| formula | case | theory | remark | initial-state In 1s binding-energy shift (relative to its element's mean in the defect-free film) [eV] | initial-state In 1s binding-energy shift (relative to the same atom without the defect) [eV] |
|---|---|---|---|---|---|
| a-InGaO (In:Ga = 2:1) | In atom (bonded to 5 O and 1 H; to 7 O without the defect; 2.44 Å from the defect) at an O vacancy holding one H (charge +1; as H on metal; the missing O was bonded to 1 In and 2 Ga; nearest metals Ga at 1.9 Å, Ga at 2.5 Å, In at 2.6 Å, In at 2.9 Å and Ga at 3.6 Å) | r2SCAN | not checked against measurements; a learned potential made the glass; without the cell's charged background, about 0.2 eV higher per unit of positive charge; with the core hole its sign may differ | 0.08 | 0.04 |
| a-InGaO (In:Ga = 1:5) | In atom (bonded to 6 O; to 5 O without the defect; 3.71 Å from the defect) at an O vacancy (charge 0; the missing O was bonded to 3 Ga; nearest metals Ga at 1.5 Å, Ga at 1.5 Å, Ga at 3.4 Å, Ga at 3.7 Å and Ga at 3.7 Å) | r2SCAN | not checked against measurements; a learned potential made the glass; includes a lasting rearrangement of the glass; with the core hole its sign may differ | 0.11 | -0.07 |
| amorphous mixed oxide of indium, gallium and zinc in the atomic proportions 3:1:1 | In atom (bonded to 4 O and 1 H; to 6 O without the defect; 1.86 Å from the defect) at interstitial H (charge -1; as H on metal; nearest metals Zn at 1.6 Å, In at 1.9 Å, In at 3.0 Å, In at 3.4 Å and In at 3.5 Å) | r2SCAN | not checked against measurements; a learned potential made the glass; usually not the lowest form at this charge; without the cell's charged background, about 0.2 eV higher per unit of positive charge; with the core hole its sign may differ | 0.40 | 0.07 |
| amorphous In-Zn oxide (In:Zn = 5:1) | In atom (with a share of the trapped electrons; neighbours O at 2.09, 2.12, 2.18 and 2.25 Å; nearest metal In at 2.94 Å; 1.93 Å from the defect) at an O vacancy with one H 2.8 Å away (charge -1; as H on metal; the missing O was bonded to 3 In; the metals nearest to the vacant site are In at 1.5 Å, In at 1.9 Å, In at 2.3 Å, In at 2.8 Å and In at 3.4 Å) | r2SCAN | not checked against measurements; a learned potential made the glass; metals trap two of the electrons, and in HSE06 such forms are almost never as stable as charge +1; without the cell's charged background, about 0.2 eV higher per unit of positive charge; with the core hole its sign may differ | 0.27 | 0.41 |
| amorphous mixed oxide of indium, gallium and zinc in the atomic proportions 2:1:3 | In atom (bonded to 4 O; to 5 O without the defect; 3.06 Å from the defect) at an O vacancy holding two H (charge +2; as one H on metal and a hydroxyl; the missing O was bonded to 4 In; nearest metals In at 2.2 Å, In at 2.2 Å, In at 2.5 Å, Zn at 3.0 Å and In at 3.1 Å) | r2SCAN | not checked against measurements; a learned potential made the glass; includes a lasting rearrangement of the glass; without the cell's charged background, about 0.2 eV higher per unit of positive charge; with the core hole its sign may differ | 0.50 | 0.62 |
| amorphous mixed oxide of indium, gallium and zinc in the atomic proportions 1:2:1 | In atom (bonded to 6 O; 3.53 Å from the defect) at an O vacancy (charge 0; the missing O was bonded to 1 In, 1 Ga and 1 Zn; nearest metals In at 1.3 Å, Ga at 1.7 Å, Zn at 3.2 Å, In at 3.4 Å and Zn at 3.5 Å) | r2SCAN | not checked against measurements; a learned potential made the glass; includes a lasting rearrangement of the glass; with the core hole its sign may differ | 0.16 | -0.01 |
| amorphous In-Zn oxide (In:Zn = 1:3) | In atom (bonded to 5 O; 3.46 Å from the defect) at interstitial H (charge -1; as H on metal; nearest metals Zn at 1.7 Å, Zn at 1.8 Å, Zn at 2.4 Å, Zn at 3.0 Å and Zn at 3.3 Å) | r2SCAN | not checked against measurements; a learned potential made the glass; it may ionize in a larger cell; usually not the lowest form at this charge; without the cell's charged background, about 0.2 eV higher per unit of positive charge; with the core hole its sign may differ | 0.03 | 0.05 |
| amorphous mixed oxide of indium, gallium and zinc in the atomic proportions 3:2:1 | In atom (bonded to 6 O; 2.58 Å from the defect) at interstitial H (charge +1; as a hydroxyl; nearest metals In at 2.6 Å, In at 2.6 Å, Ga at 2.6 Å, Ga at 2.7 Å and In at 3.0 Å) | r2SCAN | not checked against measurements; a learned potential made the glass; without the cell's charged background, about 0.2 eV higher per unit of positive charge; with the core hole its sign may differ | 0.52 | 0.42 |
| amorphous mixed oxide of indium, gallium and zinc in the atomic proportions 2:1:2 | In atom (bonded to 6 O; 3.72 Å from the defect) at an O vacancy holding one H (charge -1; as H on metal; the missing O was bonded to 2 In and 1 Ga; nearest metals Ga at 1.6 Å, In at 1.6 Å, In at 2.8 Å, Ga at 3.2 Å and Zn at 3.5 Å) | r2SCAN | not checked against measurements; a learned potential made the glass; it may ionize in a larger cell; metals trap two of the electrons, and in HSE06 such forms are almost never as stable as charge +1; without the cell's charged background, about 0.2 eV higher per unit of positive charge; with the core hole its sign may differ | 0.04 | 0.20 |
| a-InZnO (In:Zn = 1:1) | In atom (bonded to 6 O; 3.68 Å from the defect) at an O vacancy holding two H (charge 0; as two H on metals; the missing O was bonded to 2 In and 2 Zn; nearest metals Zn at 2.0 Å, In at 2.1 Å, Zn at 2.5 Å, In at 2.7 Å and In at 3.4 Å) | r2SCAN | not checked against measurements; a learned potential made the glass; the structure isn't a minimum in HSE06; with the core hole its sign may differ | -0.10 | -0.07 |
| amorphous In-Ga-Zn oxide (In:Ga:Zn = 2:1:1) | In atom (bonded to 5 O; 3.92 Å from the defect) at an O vacancy holding one H (charge +1; as H on metal; the missing O was bonded to 1 In and 2 Ga; nearest metals Ga at 1.7 Å, Ga at 2.2 Å, In at 2.3 Å, In at 3.0 Å and Zn at 3.4 Å) | r2SCAN | not checked against measurements; a learned potential made the glass; without the cell's charged background, about 0.2 eV higher per unit of positive charge; with the core hole its sign may differ | 0.42 | -0.01 |
| a-InGaO (In:Ga = 1:1) | In atom (bonded to 5 O; 3.34 Å from the defect) at an O vacancy holding two H (charge 0; as two H on metals; the missing O was bonded to 2 In and 1 Ga; nearest metals Ga at 1.7 Å, In at 2.2 Å, In at 2.2 Å, In at 3.6 Å and Ga at 3.7 Å) | r2SCAN | not checked against measurements; a learned potential made the glass; with the core hole its sign may differ | -0.08 | 0.03 |